Calculated properties

formula; symmetry; system; method; remark; result
Ru₂Co₂NiSi₁₀; Cm; +3% isotropic strain within the (001) plane; BLYP; -; density of states within about 0.4 eV of the Fermi level 0.378 states/eV per atom
Li₈TiO₆; R-3; external pressure of 9 GPa; WC; doubtful; electron effective mass 3.53 m_e
TaNb₂C₃; R32; uniaxial ε_[0001] = +3%, ε⊥ = 0; GGA-PBEsol; -; "mean distance to the nearest neighbour 2.280 Å; shortest distance from Nb to its first shell of neighbours 2.280 Å; longest distance from Nb to its first shell of neighbours 2.292 Å"
HfSi4C3Ge2; P3m1; -; GGA-PBE; -; density of states within about 0.2 eV of the Fermi level 0.241 states/eV per atom